Computed values

## TaSiC₂ in No. 160, neutral Si-on-Ta antisite defect (SiTa), supercell size: 28 atoms, reference: pure elements
AM05 results
remark: doubtful: it includes the strain energy of another functional's geometry
energy of formation: 0.24 eV

## (110) B2 CuY surface, 7.3 Å thick layer
GGA-PBEsol results
DOS near E_F (about ±0.2 eV): 0.873 states/eV per atom

## Al₁₀WNb in No. 149, Si replacing Al (SiAl) (site 2 of 5), 1 in every 30 substituted
r²SCAN results
remark: doubtful: the average over energy may be far from the value at the Fermi level itself, and can even change the other way
DOS near E_F (about ±0.4 eV): 0.222 states/eV per atom

## Y3ScIn2N6 in Pmmm
WC results
remark: doubtful: it includes the strain energy of another functional's geometry
enthalpy of mixing ΔH_mix from the Pmmm end members Sc₂InN₃ and Y₂InN₃: 25.71 meV per atom

## (11-20) InAgNi surface in No. 156, 4.4 Å thick layer
GGA-PBEsol results
E_vac − E_F: 4.46 eV

## (11-20) Ga₂AsBi surface in No. 160, 4.2 Å thick layer
vdW-DF-cx results
E_vac − E_CBM: 3.49 eV

## Sn3GeSi2N8 in Pm, neutral Sn-on-Si antisite (site 2 of 2), 28-atom cell, from the pure elements
SevenNet-0 (machine-learned potential) results
energy of formation: 3.19 eV

## Fe, (0001)-oriented film, with a thickness of about 10 Å
GGA-PBEsol results
remark: doubtful
lattice parameter along the a axis: 2.429 Å
average distance from each atom to its closest neighbor: 2.352 Å
thickness t measured between outermost atomic centres: 7.644 Å

## cubic GaAs, Be replacing Ga (BeGa), 1 in every 27 substituted
GGA-PBEsol results
remark: doubtful: it includes the strain energy of another functional's geometry
energy of substitution: 0.72 eV

## GeSSe, neutral Ge vacancy (VGe) in a sheet, -1% in-plane biaxial strain, 36-atom supercell
GGA-PBEsol results
thickness t measured between outermost atomic centres: 3.509 Å
average outward relaxation of the first-neighbor shell around the defect: -0.124 Å
maximum change in position of a host atom: 0.806 Å

## MgGeO₃ in No. 155, neutral O vacancy (VO) (next to 2 Ge and 2 Mg), supercell size: 40 atoms, reference: pure elements
GGA-PBE results
remark: doubtful: it includes the strain energy of another functional's geometry
energy of formation: 4.90 eV

## SnCdTe₃ in No. 160, neutral Cd-on-Te antisite defect (CdTe) (next to 3 Cd and 3 Sn), supercell size: 35 atoms, reference: pure elements
GGA-PBE results
remark: doubtful
energy of formation: 0.35 eV